HfAl$_{2}$PbO$_{6}$ (P4/mmm) by DFT (LDA) (remark: doubtful: it includes the strain energy of another functional's geometry) → E$_{form}$ -2.84 eV atom⁻¹
ReTe$_{2}$ (R3m) by rev-vdW-DF2 → unit cell dimension a 3.699 Å, unit-cell parameter c 19.75 Å, theoretical density 9.397 g/cc, average nearest-neighbour interatomic distance 2.702 Å, shortest Re nearest-neighbour distance 2.702 Å, longest Re–X distance (X = first-shell neighbor) 2.703 Å; vs experiment: ReTe2 (orthorhombic, Pbca): density = 9.712 g/cm³ (X-ray density)
AlNiCoTa (P4mm) by DFT-PBE → lowest zone-centre optic mode frequency (negative when imaginary) 135.3 cm-1
WReS6 (P4/mmm) by PET-MAD-S 1.6 (machine-learned potential) → E$_{form}$ 0.02 eV atom⁻¹
Pb$_{2}$Si$_{3}$C$_{3}$Sn$_{2}$ (P3m1) by DFT (LDA) → mean density of states in a window of roughly ±0.2 eV centred on E$_{F}$ 0.332 states/eV per atom
InGa3P4 (R3m), -1.5% biaxial strain in the (0001) plane by DFT-PBEsol → unit cell dimension a 3.860 Å, unit-cell parameter c 38.84 Å, theoretical density 4.452 g/cc, average nearest-neighbour interatomic distance 2.363 Å, shortest Ga nearest-neighbour distance 2.338 Å, longest Ga–X distance (X = first-shell neighbor) 2.361 Å
InBAs$_{2}$ (P-4m2), +1.5% biaxial strain parallel to (001) by DFT-PBE (remark: without LO-TO splitting) → highest phonon wavenumber at q = 0 (without LO–TO splitting) 549 cm-1
MoVP2Br2 (P-6m2) by LDA+U → mean density of states in a window of roughly ±0.2 eV centred on E$_{F}$ 1.339 states/eV per atom
HfCo$_{2}$Si$_{2}$ (I4/mmm), +0.8% biaxial strain parallel to (001) by DFT-PBEsol → out-of-plane strain ε$_{⊥}$ for the (001) orientation -0.645 %
In$_{2}$PAs (P-4m2), +1% biaxial strain parallel to (110) by PET-OMAD-S (machine-learned potential) → strain energy 1.198 meV per atom, average of the two in-plane principal stresses (tension taken as positive) 0.729 GPa
GeSi$_{2}$N$_{4}$ (R3m) by PET-OMat-S (machine-learned potential) → atomic volume 9.0 A^3/atom
epsilon-InSe by PET-MAD-S 1.6+D3(BJ) (machine-learned potential) → G$_{VRH}$ 15.46 GPa, Young's modulus (Voigt–Reuss–Hill average) 39.40 GPa, c$_{11}$ 69.36 GPa, c$_{12}$ 24.10 GPa, c$_{13}$ 12.66 GPa, c$_{33}$ 39.00 GPa